Simulation summary

InScB₂N₄ in I4̄2m, with the lattice vectors of InGaB₂N₄ by DFT-PBEsol (remark: without LO-TO splitting) → top zone-centre optical mode 887 cm-1
Al₇P₂As₃Sb₂ in R3m by DFT-PBEsol (remark: without LO-TO splitting) → top zone-centre optical mode 435 cm-1
BaSb2B2O7 in R32 by DFT-PBEsol (remark: without LO-TO splitting) → top zone-centre optical mode 996 cm-1
NbNi₂Si₂ in P4/mbm by PET-OMat-S (machine-learned potential) (remark: without LO-TO splitting) → top zone-centre optical mode 378 cm-1
CaTe in P6₃/mmc by DFT-PBEsol (remark: without LO-TO splitting) → top zone-centre optical mode 251 cm-1
CaPbSeO₆ in P312 by DFT (r2SCAN) (remark: without LO-TO splitting) → top zone-centre optical mode 669 cm-1
CaBi2O6 in P-31m, +1% biaxial strain in the (0001) plane by MACE-MPA-0 (machine-learned potential) (remark: without LO-TO splitting) → top zone-centre optical mode 560 cm-1
In₄NP₂Sb in P4̄m2 by hybrid DFT (HSE06) (remark: without LO-TO splitting) → top zone-centre optical mode 392 cm-1